Simulation summary

At the r²SCAN level, LiCuMn3Te4 (Pna21) shows a density of 5.85 g/cm³ and an E_coh per atom of 3.20 eV per atom. At the r²SCAN level, monoclinic Ba₄IrO₆(O₂) (P2₁/m) shows a density of 6.95 g/cm³ and an E_coh per atom of 5.12 eV per atom. According to r²SCAN, cubic Li₆BeI₈ (Fm-3m) has a density of 4.20 g/cm³, an energy above the lowest-energy combination of other phases of 94 meV per atom and an E_coh per atom of 2.71 eV per atom. At the r²SCAN level, Fe9Sn (R-3m) shows a density of 7.76 g/cm³, an energy above the lowest-energy combination of other phases of 231 meV per atom, an E_coh per atom of 4.29 eV per atom and a density of states at the Fermi level of 0.48 per eV per atom.